First-principles data

AuBiIn in No. 216 was studied in PBEsol, where its density of electronic states g(E) within roughly 0.2 eV on either side of the Fermi level equals 0.597 states/eV per atom, its ħω_p (directional average) equals 6.960 eV and its direction-averaged ρλ equals 9.610 10⁻¹⁶ Ω m².